compound	space group	system	functional	remark	average volume per atom [Å3/atom]
ordered Sn0.25Si0.375Ge0.375	Pm	superlattice with 1/1 periodicity	DFT-PBEsol	-	24.8
tantalum diphosphide (TaP2)	I4/mmm	-	DFT-PBE	-	14.4
ZrTiSiGe	P21	superlattice with 2/2 periodicity	PW91	-	17.1
WVSe2Te2	P3m1	-	PBE+D3(BJ)	-	21.6
La4BiSbO4	P4/mmm	superlattice with 1/1 periodicity	DFT-PBEsol	-	22.6
CoPtCu	Imm2	-	DFT-PBEsol	-	12.4
Sc2TaNbO8	Cmmm	superlattice with 2/2 periodicity	MACE-MPA-0 (machine-learned potential)	-	12.2
Pt2Pd3	Immm	-	DFT-PBEsol	-	14.6
TaZrNbN3	P3m1	-	DFT-PBE	-	11.2
NiPd	P4/nmm	superlattice with 4/4 periodicity	DFT-PBE	-	13.2
HfTiCN	Pm	superlattice with 2/2 periodicity	WC	-	10.9
TiRuNiAl	P4mm	-	WC	-	13.2
CoPdNi2Ge2Si2	Pmm2	superlattice with 2/2 periodicity	SevenNet-0 (machine-learned potential)	doubtful: it relaxed to a cell whose proportions differ from the given one's by over 8%	13.1
TiTaMo	Imma	-	PET-OMAD-S (machine-learned potential)	-	16.5
In2PAs	P-4m2	-	DFT-r2SCAN	-	27.1
ordered Mo0.5W0.5O3	P4mm	superlattice with 1/1 periodicity	DFT-PBE	-	14.5